Computed values

Compound; Case; Functional; Remark; Result
gaseous SiH2(NMe3); name: dihydrido(trimethylamine)silicon; PBE0-D3(BJ)//ωB97X-D3(BJ); "not checked against measurements; the ion is at best metastable; a dipole-bound anion wouldn't show in this basis"; adiabatic EA (anion relaxes to weakly associated fragments) -0.03 eV
gaseous Mg(EtCp)2; name: bis(ethylcyclopentadienyl)magnesium; r2SCAN-D4//ωB97X-D3(BJ); "not checked against measurements; the ion is at best metastable"; "adiabatic electron affinity E_ea -0.22 eV; E(neutral) − E(anion) at the anion's equilibrium geometry 0.99 eV"
gaseous GaH3(NMe3); name: trihydrido(trimethylamine)gallium; ωB97M-V//ωB97X-D3(BJ); "not checked against measurements; the ion is at best metastable; a dipole-bound anion wouldn't show in this basis"; adiabatic EA (anion relaxes to weakly associated fragments) -0.64 eV
gaseous YCl2(SMe2); name: dichloro(dimethyl sulfide)yttrium; ωB97M-V//ωB97X-D3(BJ); "not checked against measurements; a ground state's spin is unsure"; adiabatic EA (anion relaxes to weakly associated fragments) 0.98 eV
gaseous As4; name: tetraarsenic; CCSD(T)//ωB97X-D3(BJ); not checked against measurements; "adiabatic electron affinity E_ea 0.46 eV; E(neutral) − E(anion) at the anion's equilibrium geometry 1.25 eV"
gaseous SiCl(NH2)3; name: triaminochlorosilane; B2GP-PLYP-D3(BJ)//ωB97X-D3(BJ); "not checked against measurements; the ion is at best metastable"; "adiabatic EA (anion relaxes to weakly associated fragments) -0.87 eV; vertical photodetachment energy of the anion (loosely associated fragments) 3.11 eV"
gaseous SiH2(C2H4); name: (ethylene)dihydridosilicon; ωB97M-V//ωB97X-D3(BJ); "not checked against measurements; the ion is at best metastable"; EA (adiabatic, to the rearranged anion) -0.53 eV
gaseous MeCp; name: methylcyclopentadienyl radical; r2SCAN-D4//ωB97X-D3(BJ); this method's mean absolute error is over its lab check's limit; adiabatic electron affinity E_ea 1.50 eV
gaseous CH3C(OH)CHCO; -; ωB97M-V//ωB97X-D3(BJ); not checked against measurements; EA (adiabatic, to the rearranged anion) 2.79 eV
gaseous IrCp(CO)(PMe3); name: carbonyl(cyclopentadienyl)(trimethylphosphine)iridium; B2GP-PLYP-D3(BJ)//ωB97X-D3(BJ); "not checked against measurements; the ion is at best metastable; a dipole-bound anion wouldn't show in this basis"; adiabatic electron affinity E_ea -0.36 eV
gaseous Co(CO)2(CNMe); name: dicarbonyl(methyl isocyanide)cobalt; ωB97M-V//ωB97X-D3(BJ); not checked against measurements; adiabatic electron affinity E_ea 0.84 eV
gaseous ZnMe2(SMe2); name: (dimethyl sulfide)dimethylzinc; r2SCAN-D4//ωB97X-D3(BJ); "not checked against measurements; the ion is at best metastable; a dipole-bound anion wouldn't show in this basis"; adiabatic EA (anion relaxes to weakly associated fragments) 0.20 eV